Simulation summary

Formula	Space group	Theory	DOS near E$_{F}$ (about ±0.2 eV) [states/eV per atom]	Average Fermi velocity [10⁵ m/s]
BaIrGa$_{2}$	R-3m	rev-vdW-DF2	0.714	5.110
La2AlCd	P4/mmm	PBEsol+SOC	0.904	2.727